Al₅As₃Sb₂ (010) (space group Cm), 8.3 Å thin film by r2SCAN → E_surf 0.71 J m-2
W₃Mo (100) (space group I4/mmm), 11.1 Å thin film by r2SCAN → E_surf 3.43 J m-2
Ni6SiS2 (space group I4mm), (100) surface, 3.5 Å film by r2SCAN+rVV10 → E_surf 1.64 J m-2
In₄GaN₅ (100) (space group Imm2), 5.2 Å thin film by r2SCAN+SOC → E_surf 1.60 J m-2